DFT results

| Crystal | Space group | Method | Remark | m_e* [m_0] |
|---|---|---|---|---|
| LiGaSTe | Cc | HSE06 hybrid DFT | doubtful | 0.30 |
| MgSc2SeSTe2 | P1 | r2SCAN meta-GGA | - | 1.27 |
| orthorhombic Zn3Sr2O5 | #71 | HSE06 hybrid DFT | - | 0.33 |
| trigonal Pb2MgSSe2 | #164 | r2SCAN meta-GGA | - | 0.27 |